- BiSnSbO6 in P-31c: r²SCAN Bi c-axis RMS displacement at 298 K 0.074 angstrom, u_rms,⊥c(Bi, 298 K) 0.079 angstrom, Sn c-axis RMS displacement at 298 K 0.077 angstrom, u_rms,⊥c(Sn, 298 K) 0.058 angstrom, Sb c-axis RMS displacement at 298 K 0.069 angstrom, u_rms,⊥c(Sb, 298 K) 0.056 angstrom
- orthorhombic LaInO3 in Pnma: r²SCAN RMS atomic displacement (La, a axis, 298 K) 0.073 angstrom, √⟨u_b²⟩ of La at 298 K 0.080 angstrom, La c-axis RMS displacement at 298 K 0.076 angstrom, RMS atomic displacement (In, a axis, 298 K) 0.063 angstrom, √⟨u_b²⟩ of In at 298 K 0.064 angstrom, In c-axis RMS displacement at 298 K 0.064 angstrom
- Gd3ScO6 in R-3: r²SCAN Gd c-axis RMS displacement at 298 K 0.068 angstrom, u_rms,⊥c(Gd, 298 K) 0.062 angstrom, Sc c-axis RMS displacement at 298 K 0.069 angstrom, u_rms,⊥c(Sc, 298 K) 0.066 angstrom, O c-axis RMS displacement at 298 K 0.083 angstrom, u_rms,⊥c(O, 298 K) 0.076 angstrom
- Fe3Ge2O8 in P21/c: r²SCAN+U RMS atomic displacement (O, a axis, 298 K) 0.078 angstrom, √⟨u_b²⟩ of O at 298 K 0.077 angstrom, O c-axis RMS displacement at 298 K 0.079 angstrom
- GaP3O9 in P21/c: r²SCAN RMS atomic displacement (Ga, a axis, 298 K) 0.071 angstrom, √⟨u_b²⟩ of Ga at 298 K 0.076 angstrom, Ga c-axis RMS displacement at 298 K 0.073 angstrom, RMS atomic displacement (P, a axis, 298 K) 0.082 angstrom, √⟨u_b²⟩ of P at 298 K 0.078 angstrom, P c-axis RMS displacement at 298 K 0.076 angstrom
- Zr2O(AsO4)2 in C2/m: r²SCAN RMS atomic displacement (Zr, a axis, 298 K) 0.068 angstrom, √⟨u_b²⟩ of Zr at 298 K 0.070 angstrom, Zr c-axis RMS displacement at 298 K 0.065 angstrom, RMS atomic displacement (As, a axis, 298 K) 0.073 angstrom, √⟨u_b²⟩ of As at 298 K 0.068 angstrom, As c-axis RMS displacement at 298 K 0.076 angstrom
- CaPtIrO6 in P-31c: r²SCAN Ca c-axis RMS displacement at 298 K 0.079 angstrom, u_rms,⊥c(Ca, 298 K) 0.086 angstrom, Pt c-axis RMS displacement at 298 K 0.076 angstrom, u_rms,⊥c(Pt, 298 K) 0.057 angstrom, Ir c-axis RMS displacement at 298 K 0.079 angstrom, u_rms,⊥c(Ir, 298 K) 0.057 angstrom
- BaGa2B2O7 in Cmcm: r²SCAN RMS atomic displacement (B, a axis, 298 K) 0.076 angstrom, √⟨u_b²⟩ of B at 298 K 0.074 angstrom, B c-axis RMS displacement at 298 K 0.107 angstrom, RMS atomic displacement (O, a axis, 298 K) 0.081 angstrom, √⟨u_b²⟩ of O at 298 K 0.086 angstrom, O c-axis RMS displacement at 298 K 0.126 angstrom
- Sr4CoNbO8 in Cmmm: r²SCAN+U RMS atomic displacement (Nb, a axis, 298 K) 0.051 angstrom, √⟨u_b²⟩ of Nb at 298 K 0.060 angstrom, Nb c-axis RMS displacement at 298 K 0.051 angstrom, RMS atomic displacement (O, a axis, 298 K) 0.083 angstrom, √⟨u_b²⟩ of O at 298 K 0.078 angstrom, O c-axis RMS displacement at 298 K 0.082 angstrom
- MgSe2O5 in Pbcn: r²SCAN RMS atomic displacement (Mg, a axis, 298 K) 0.090 angstrom, √⟨u_b²⟩ of Mg at 298 K 0.084 angstrom, Mg c-axis RMS displacement at 298 K 0.085 angstrom, RMS atomic displacement (Se, a axis, 298 K) 0.077 angstrom, √⟨u_b²⟩ of Se at 298 K 0.081 angstrom, Se c-axis RMS displacement at 298 K 0.090 angstrom
- MgAs2O6 in P-31m: r²SCAN Mg c-axis RMS displacement at 298 K 0.073 angstrom, u_rms,⊥c(Mg, 298 K) 0.077 angstrom, As c-axis RMS displacement at 298 K 0.062 angstrom, u_rms,⊥c(As, 298 K) 0.050 angstrom, O c-axis RMS displacement at 298 K 0.069 angstrom, u_rms,⊥c(O, 298 K) 0.065 angstrom
- SrMgIn3 in I-4m2: r²SCAN Sr c-axis RMS displacement at 298 K 0.140 angstrom, u_rms,⊥c(Sr, 298 K) 0.116 angstrom, Mg c-axis RMS displacement at 298 K 0.122 angstrom, u_rms,⊥c(Mg, 298 K) 0.128 angstrom, In c-axis RMS displacement at 298 K 0.104 angstrom, u_rms,⊥c(In, 298 K) 0.121 angstrom
- AcHS in P63/mmc: r²SCAN Ac c-axis RMS displacement at 298 K 0.082 angstrom, u_rms,⊥c(Ac, 298 K) 0.069 angstrom, H c-axis RMS displacement at 298 K 0.183 angstrom, u_rms,⊥c(H, 298 K) 0.136 angstrom, S c-axis RMS displacement at 298 K 0.082 angstrom, u_rms,⊥c(S, 298 K) 0.090 angstrom
- CaMg2AsP in P3m1: r²SCAN Ca c-axis RMS displacement at 298 K 0.094 angstrom, u_rms,⊥c(Ca, 298 K) 0.097 angstrom, Mg c-axis RMS displacement at 298 K 0.094 angstrom, u_rms,⊥c(Mg, 298 K) 0.093 angstrom, As c-axis RMS displacement at 298 K 0.085 angstrom, u_rms,⊥c(As, 298 K) 0.082 angstrom
- Ba3SeS2 in Immm: r²SCAN+rVV10 RMS atomic displacement (S, a axis, 298 K) 0.106 angstrom, √⟨u_b²⟩ of S at 298 K 0.110 angstrom, S c-axis RMS displacement at 298 K 0.107 angstrom
- MgInCrO4 in P4122: r²SCAN+U Mg c-axis RMS displacement at 298 K 0.072 angstrom, u_rms,⊥c(Mg, 298 K) 0.070 angstrom, In c-axis RMS displacement at 298 K 0.067 angstrom, u_rms,⊥c(In, 298 K) 0.065 angstrom, Cr c-axis RMS displacement at 298 K 0.058 angstrom, u_rms,⊥c(Cr, 298 K) 0.058 angstrom
- Sc3Ni2Si3 in Cmcm: r²SCAN RMS atomic displacement (Si, a axis, 298 K) 0.067 angstrom, √⟨u_b²⟩ of Si at 298 K 0.080 angstrom, Si c-axis RMS displacement at 298 K 0.073 angstrom
- BaY2S4 in Pnma: r²SCAN+rVV10 RMS atomic displacement (S, a axis, 298 K) 0.093 angstrom, √⟨u_b²⟩ of S at 298 K 0.087 angstrom, S c-axis RMS displacement at 298 K 0.092 angstrom
- MgCdGe2As4 in I-4: r²SCAN+rVV10 As c-axis RMS displacement at 298 K 0.106 angstrom, u_rms,⊥c(As, 298 K) 0.100 angstrom
- BaY2O4 in Pnma: r²SCAN RMS atomic displacement (O, a axis, 298 K) 0.084 angstrom, √⟨u_b²⟩ of O at 298 K 0.077 angstrom, O c-axis RMS displacement at 298 K 0.084 angstrom
- Ba2Zn2As2O in C2/m: r²SCAN RMS atomic displacement (As, a axis, 298 K) 0.093 angstrom, √⟨u_b²⟩ of As at 298 K 0.088 angstrom, As c-axis RMS displacement at 298 K 0.096 angstrom, RMS atomic displacement (O, a axis, 298 K) 0.086 angstrom, √⟨u_b²⟩ of O at 298 K 0.118 angstrom, O c-axis RMS displacement at 298 K 0.118 angstrom
- BaSr2CaTe4 in P2/m: r²SCAN+rVV10 RMS atomic displacement (Ca, a axis, 298 K) 0.123 angstrom, √⟨u_b²⟩ of Ca at 298 K 0.122 angstrom, Ca c-axis RMS displacement at 298 K 0.119 angstrom, RMS atomic displacement (Te, a axis, 298 K) 0.109 angstrom, √⟨u_b²⟩ of Te at 298 K 0.107 angstrom, Te c-axis RMS displacement at 298 K 0.109 angstrom
- MnP2O7 in P21: r²SCAN+U RMS atomic displacement (Mn, a axis, 298 K) 0.060 angstrom, √⟨u_b²⟩ of Mn at 298 K 0.061 angstrom, Mn c-axis RMS displacement at 298 K 0.064 angstrom, RMS atomic displacement (P, a axis, 298 K) 0.064 angstrom, √⟨u_b²⟩ of P at 298 K 0.067 angstrom, P c-axis RMS displacement at 298 K 0.071 angstrom
- InAlCr2O6 in R3: r²SCAN+U O c-axis RMS displacement at 298 K 0.067 angstrom, u_rms,⊥c(O, 298 K) 0.063 angstrom